crystal & space group & functional & magnetization M [Bohr magnetons per atom] \\
\hline
NaSrMnH6 & F-43m & r2SCAN & 0.00 \\